Computed values

Formula & System & experiment & Functional & Theoretical minimum direct band gap [eV] \\
\hline
cuprite copper(I) oxide & +1.2% isotropic strain within the (111) plane & unstrained Cu2O (Pn-3m): band gap = 2.2 eV (0 K) & LAK & 0.825 \\